Simulation summary

Formula & Symmetry & System & Functional & Remark & Volume [Å³/atom] \\
\hline
GaAl$_{3}$O$_{6}$ & R3 & - & GGA-PBE & - & 9 \\
Nb$_{4}$AsP$_{3}$ & Pmm2 & -1.5% uniaxial strain along [010] & SevenNet-l3i5 (machine-learned potential) & - & 17 \\
In3PAs2 & P3m1 & +2% uniaxial strain along [0001] & DFT-LDA & - & 27 \\
Ge$_{2}$STe & Cm & -2% biaxial strain in the (001) plane & SevenNet-0 (machine-learned potential) & - & 26 \\
Ti$_{2}$InLiO$_{6}$ & R3 & - & SevenNet-0 (machine-learned potential) & - & 11 \\
Ni$_{3}$PtSi$_{4}$ & Pm & +1.2% biaxial strain in the (010) plane & GFN1-xTB (tight binding) & doubtful: it relaxed to a cell whose proportions differ from the given one's by over 8% & 15 \\
AgHgPd$_{2}$ & C2/m & +2% biaxial strain in the (010) plane & MACE-MPA-0 (machine-learned potential) & - & 18 \\
HgZn2Sn & F-43m & - & GGA-PBEsol & - & 20 \\
AgBiPI & R3m & - & PBE+D3(BJ) & - & 26 \\
Al4Se3S & P3m1 & - & r²SCAN+D4 & - & 24 \\
ZrHfN$_{2}$ & P$\bar{6}$m2 & - & PET-MAD-S 1.6 (machine-learned potential) & - & 12 \\
CoCuAl2 & R3m & - & MACE-MPA-0 (machine-learned potential) & - & 13 \\
TiMo3C4 & P3m1 & - & PET-OMat-S (machine-learned potential) & - & 12 \\
TiPtSi2 & P21/m & - & PET-MAD-S 1.6 (machine-learned potential) & doubtful: it relaxed to a cell whose proportions differ from the given one's by over 8% & 16 \\
Ga$_{5}$CoTi & P4/mmm & -2% uniaxial strain along [001] & GGA-PBE & - & 15 \\
Sn4SSe3 & Pm & - & DFT-LDA & - & 25 \\